First-principles data

r²SCAN gives neutral interstitial F in lonsdaleite (C) (simulation box of 72 atoms) (remark: doubtful: the moment doesn't fit the electron count, so bands are partly filled on this k-mesh) a total magnetic moment per cell of 0.852 Bohr magnetons and a max. atomic spin moment m$_s$ of 0.107 Bohr magnetons.